Simulation summary

clean Ru(0001) vs. methylated amorphous SiO$_{2}$ as a proxy for SiOCH, with Si-CH$_{3}$ and OH densities of 2.8 and 1.4 nm⁻², initial uptake of bis(ethylcyclopentadienyl)ruthenium after the inhibitor acetic acid (100 Pa; a layer with a one-molecule gap in each cell wherever it stays, which leaves SiOCH with none), precursor partial pressure 10 Pa
functional: transition-state theory on optB88-vdW//r²SCAN+rVV10 (no better than guessing on published processes)
remark: r2SCAN+rVV10 missed its lab check on sticking probabilities; first steps on ideal surfaces, not a film's selectivity; one patch of a glass that a learned potential made; the limits are for a further step that takes 1 s or no time; the slab may have a lower form; this approach missed its lab check on selectivity; uptake on Ru(0001) is rough; uptake on SiOCH may be too high
minimum log10 ratio of the uptake rate on Ru(0001) to that on SiOCH at 150 °C: 5.2
upper limit of log10 of the uptake rate on Ru(0001) over that on SiOCH at 150 °C: 8.9